First-principles data

Calculations on Co(0001) with adsorbed SiCl(CH3)3 with rev-vdW-DF2 yield a d(Cl_ads–Co_surf), shortest of 2.53 Å, a longest C–Si bond in the adsorbed species of 1.87 Å and a Si–Cl bond length in the adsorbate of 2.15 Å.